Simulation summary

Zr2Zn2GaAl, (11-20) film, about 8 Å thick, with Mg for the outermost Al; r2SCAN; calculated band gap: 0.0 eV
Hf₅In₃ (No. 193), neutral Hf self-interstitial (Hfᵢ), 32-atom cell, In-rich; PBEsol; defect formation energy: 2.1 eV
TiWMoAl (F-43m), (110) surface, 4.4 Å film; PBEsol; work function: 4.6 eV
NbVF6 (Fm-3m); r2SCAN (remark: not the ground state); lattice constant a: 8.042 Å
Y₃IrAl₃SnGe (No. 143), neutral Ir-on-Al antisite (Ir(Al)), 27-atom cell, from the pure elements; PBEsol; defect formation energy: 0.5 eV
Bi₃AsSe₂ (No. 15); HSE06; calculated band gap: 0.0 eV
ordered ZrAuAl₀.₂₅Ga₀.₇₅ (No. 215); r2SCAN; energy of formation: -0.7 eV/atom
Sr₃Pt₄Ga₇ (No. 2), neutral vacant Ga site (Va(Ga)) (5-fold site), 28-atom cell, from the pure elements; MS1 (remark: doubtful: it includes the strain energy of another functional's geometry); defect formation energy: 1.3 eV